DFT results

[DFT-HSE06] chalcopyrite CuGaS2: calculated Eg^dir = 2.198 eV; vs observed: band gap = 2.4 eV (chalcopyrite, direct)
[DFT-HSE06] monoclinic Mg3Sn4GeO8 (space group Pm), external pressure of 3 GPa: calculated Eg^dir = 1.206 eV